DFT results

[revTPSS] SnBr2 (space group P-3m1) (remark: doubtful: it includes the strain energy of another functional's geometry): E_form = -0.85 eV per atom [experiment: SnBr2 (orthorhombic, Pnma): formation enthalpy = -268 kJ/mol]
[PET-OMAD-S (machine-learned potential)] Ga5AlP5As (space group P3m1): E_form = -0.41 eV per atom
[DFT-r2SCAN] AgHgInTe3 (space group Cm), Cm order with 57% unlike pairs: E_form = -0.29 eV per atom
[DFT-PBEsol] Nb2AgCo3 (space group R-3m): E_form = 0.15 eV per atom
[DFT-HSE06] HfZr7C4N (space group R3m): E_form = -1.02 eV per atom
[r2SCAN+rVV10] VPd6In (space group P4/mmm): E_form = -0.41 eV per atom
[DFT-PBEsol] K2UO4 (space group I4/mmm): E_form = -2.66 eV per atom [experiment: formation enthalpy = -1921.3 kJ/mol, or -2.8447 eV/atom (298 K)]
[DFT-HSE06] Au2GaAsSe4 (space group I-4): E_form = -0.12 eV per atom
[DFT-PBEsol] K6OSe2 (space group P-3m1): E_form = -1.07 eV per atom
[SevenNet-l3i5 (machine-learned potential)] W3RuN4 (space group Fmm2): E_form = -0.05 eV per atom
[PET-OMat-S (machine-learned potential)] InCuGa2Te4 (space group I-42m): E_form = -0.17 eV per atom
[DFT-HSE06] CaSbNO2 (space group I4/mcm) (remark: doubtful: it includes the strain energy of another functional's geometry): E_form = -1.37 eV per atom
[OFR2] PbGe4Se5 (space group Immm) (remark: doubtful: it includes the strain energy of another functional's geometry): E_form = -0.24 eV per atom
[DFT-HSE06] WSTe (space group P2/m) (remark: doubtful: it includes the strain energy of another functional's geometry): E_form = -0.21 eV per atom
[PET-MAD-S 1.6 (machine-learned potential)] Ga7AlAs2Sb6 (space group Pm): E_form = -0.28 eV per atom
[DFT-PBEsol] HgPbZn2Te4 (space group C2/m): E_form = -0.18 eV per atom
[PET-OMat-S (machine-learned potential)] Ti4In2Sn5Ge (space group Cm): E_form = -0.16 eV per atom
[DFT-r2SCAN] V2NbGe2 (space group P4/mbm): E_form = -0.30 eV per atom
[DFT-HSE06] BaAuBi (space group P63/mmc): E_form = -0.91 eV per atom
[DFT (LDA)] Cr3Sn (space group Pm-3n): E_form = 0.21 eV per atom
[DFT-HSE06] CuAg2NbS3Te (space group Cc): E_form = -0.58 eV per atom
[DFT-HSE06] MgHg2ZnTe4 (space group Pmm2): E_form = -0.54 eV per atom
[DFT-r2SCAN] W2AlC (space group P63/mmc): E_form = 0.01 eV per atom
[DFT-PBEsol] Pt5CoAl4 (space group P4/mmm): E_form = -0.76 eV per atom